{"formula": "CrB-type tantalum monoboride", "xc": "HSE", "remark": "without LO-TO splitting", "highest phonon wavenumber at q = 0 (without LO–TO splitting) [cm-1]": 604}
{"formula": "CdZn₃S₂Te₂", "sg": "Pm", "xc": "r²SCAN", "remark": "without LO-TO splitting", "highest phonon wavenumber at q = 0 (without LO–TO splitting) [cm-1]": 295}
{"formula": "Zn₂PbO₄", "sg": "Fd3̄m", "xc": "GGA-PBEsol", "remark": "without LO-TO splitting", "highest phonon wavenumber at q = 0 (without LO–TO splitting) [cm-1]": 592}
{"formula": "Cs₂MoOF₅", "sg": "I4mm", "case": "-2.4% biaxial strain in the (001) plane", "xc": "PBEsol0", "remark": "without LO-TO splitting", "highest phonon wavenumber at q = 0 (without LO–TO splitting) [cm-1]": 995}